formula, system, theory, remark, isotropic 14N hyperfine parameter at the most spin-polarized atom in charge state +3 [MHz]
N on O's site with added H near the interface of amorphous SiO2 on amorphous InGaZnO4 (model 2), 1.5 Å into the amorphous InGaZnO4 from interface 1, HSE06, one site in one model; the passivant doesn't stay bonded at the defect; its depth differs with its charge; this method missed its lab check, 35.2